Simulation summary

DD-PBE0 on HSE06 geometries gives N on Al's site in wurtzite AlN (P63mc) (charge -3, spin 1/2, about C1 symmetry, nucleus: Al with 5 N at 1.83 to 2.17 Å, 1.97 Å from the atom with the most spin) (remark: the isotropic part lacks core polarization) an isotropic component of the aluminum-27 hyperfine interaction of -13.4 MHz and an axial part b of the aluminum-27 hyperfine interaction (A∥ = A_iso + 2b) of 0.49 MHz.

DD-PBE0 on HSE06 geometries gives fluorine incorporated on the oxygen sublattice (FO) in corundum (aluminum oxide) (charge 0, spin 1/2, about C2 symmetry, nucleus: Al with 6 O at 1.86 to 1.99 Å, 3.51 Å from the atom with the most spin, mean of 2 alike) (remark: this charge is never the stable one; the isotropic part lacks core polarization) an isotropic component of the aluminum-27 hyperfine interaction of 16.1 MHz and an axial part b of the aluminum-27 hyperfine interaction (A∥ = A_iso + 2b) of 0.60 MHz.